Simulation summary

| Formula | Space group | Case | Functional | Result |
|---|---|---|---|---|
| Mo3SnS6Se2 | P3m1 | - | LDA | density of states within about 0.4 eV of the Fermi energy 0.085 states/eV per atom |
| Zr3Ti3AgIn | R3, No. 146 | - | PBEsol | density of states within about 0.4 eV of the Fermi energy 1.086 states/eV per atom; modulus of rigidity (Hill average) 55.65 GPa; polycrystalline Young's modulus (Hill) 143.7 GPa; highest Gamma-point phonon wavenumber of the calculated cell 283.4 cm-1; ΔH_mix relative to Zr6AgIn (Pm-3) and Ti6AgIn (Pm-3) 24.23 meV per atom; ν (Hill average) 0.291 |
| Ti4NbMo3C4 | R3m | - | BEEF-vdW | density of states within about 0.4 eV of the Fermi energy 0.831 states/eV per atom |
| SnGe5 | Cm, No. 8 | - | LDA | density of states within about 0.4 eV of the Fermi energy 0.082 states/eV per atom |
| Ta3VPt4 | I4/mmm | - | PBEsol | density of states within about 0.4 eV of the Fermi energy 0.660 states/eV per atom; modulus of rigidity (Hill average) 136.5 GPa; polycrystalline Young's modulus (Hill) 350.5 GPa; highest Gamma-point phonon wavenumber of the calculated cell 237.5 cm-1; ΔH_mix relative to VPt (P4/mmm) and TaPt (P4/mmm) 8.551 meV per atom; ν (Hill average) 0.284 |
| Ta3MoAu2 | Amm2, No. 38 | - | r2SCAN | density of states within about 0.4 eV of the Fermi energy 0.597 states/eV per atom; highest Gamma-point phonon wavenumber of the calculated cell 201.4 cm-1 |
| La2Pt2Mg | C2/m, No. 12 | - | WC | density of states within about 0.4 eV of the Fermi energy 0.764 states/eV per atom |
| ScZn2 | P6/mmm, No. 191 | - | r2SCAN | density of states within about 0.4 eV of the Fermi energy 0.616 states/eV per atom; direction-averaged Drude plasma frequency 5.663 eV; Drude ħω_p (ab-plane component) 4.872 eV; bare c-axis plasma frequency ωp,c 6.981 eV; orientation-averaged ρλ product 9.948 10⁻¹⁶ Ω m²; ρ0λ within the basal plane 12.98 10⁻¹⁶ Ω m² |
| ZrTa2B | C2/m, No. 12 | - | HSE12s | density of states within about 0.4 eV of the Fermi energy 0.545 states/eV per atom |
| SiGe5P6 | Cm | - | r2SCAN | density of states within about 0.4 eV of the Fermi energy 0.036 states/eV per atom |
| TaNbPt2Pd8 | C2/m, No. 12 | +4.5% uniaxial strain along [100] | PBEsol | density of states within about 0.4 eV of the Fermi energy 0.639 states/eV per atom; total energy per atom referenced to zero strain 16.57 meV per atom; uniaxial tensile stress (negative in compression) 8.202 GPa |
| Ti3Mo2Ge3C8 | P3m1, No. 156 | - | SCAN | density of states within about 0.4 eV of the Fermi energy 0.312 states/eV per atom |
| Ta3Si2 | P4/mbm, No. 127 | - | LDA (VWN) | density of states within about 0.4 eV of the Fermi energy 0.534 states/eV per atom |
| VPd3 | R-3m, No. 166 | - | PBEsol | density of states within about 0.4 eV of the Fermi energy 1.004 states/eV per atom; electron spin polarization in an energy window around EF 75.69 %; largest single-site spin moment (m_max) 1.313 μB |
| MgZnZr2Bi2 | Imma, No. 74 | - | LDA | density of states within about 0.4 eV of the Fermi energy 0.469 states/eV per atom |
| Ta3NbRh4In2 | Amm2 | - | r2SCAN+rVV10 | density of states within about 0.4 eV of the Fermi energy 0.667 states/eV per atom |